First-principles data

Ti + Br system (two neutral atoms in free space), lowest electronic state found by scalar-relativistic r²SCAN => energy of the next electron configuration found above the lowest at 0.3 Å separation 0.53 eV, energy of the next electron configuration found above the lowest at 0.35 Å separation 0.46 eV, energy of the next electron configuration found above the lowest at 0.8 Å separation 0.27 eV, energy of the next electron configuration found above the lowest at 0.9 Å separation 0.21 eV, energy of the next electron configuration found above the lowest at 1 Å separation 0.25 eV, energy of the next electron configuration found above the lowest at 1.1 Å separation 0.09 eV
pseudomorphic Au film on Al(100), 2 monolayers by r²SCAN+rVV10 => work function 5.21 eV, minimum first-layer–substrate Al distance 2.71 Å, magnitude of the Hirshfeld spin moment per top-layer atom 0.00 Bohr magnetons, top-layer d-band center, εd − EF -3.61 eV
TaSi2 (P6222), Ti on Ta's site by DFT (r2SCAN) => Ti Bader charge 1.27 e, Ti magnetic moment 0.0 Bohr magnetons, relaxation volume ΔV_rel -1.2 Å3, minimum Ti-Si distance 2.57 Å, minimum Ti-Ta distance 3.24 Å
*SiCl2I → *SiClI + *Cl on NbSi2(10-12) (Si-terminated) by harmonic transition-state theory on r²SCAN+rVV10//rev-vdW-DF2 (remark: the same calculation in rev-vdW-DF2 missed its lab check on barriers) => log10 of the forward rate constant in s⁻¹ at 200 °C 9.0, log10 of the forward rate constant in s⁻¹ at 300 °C 9.7, log10 of the forward rate constant in s⁻¹ at 400 °C 10.1, log10 kb (s⁻¹ per site, unit coverages) at 300 °C 6.2